With r²SCAN+rVV10, we obtain for the Pmmn TaNi3(010)/P63mc CdS(10-10) interface a shortest interatomic distance across the interface of 2.18 Å and an interface dipole (ID) of 0.06 eV.
Calculations on the P4/mmm TiAl(110)/P21/c ZrO2(111) interface with r²SCAN+rVV10 yield a shortest interatomic distance across the interface of 1.90 Å and an interface dipole (ID) of 0.40 eV.